Simulation summary

transition-state theory on r2SCAN+rVV10 predicts that bis(tert-butylimido)bis(dimethylamido)molybdenum adsorbed on a full inhibitor layer of 3-hexyne (bound by hexyne → C6H9* + ½ H2; 3.4 per nm²), less one molecule per cell, on W(110) (clean surface) (10 Pa gas pressure, 1.48 nm² cell) (remark: not checked against measurements; with estimated vibrations) has a log10 of the fractional coverage of physisorbed or chemisorbed intact molecules in equilibrium with the gas at 250 °C, not counting reactions of -7.7.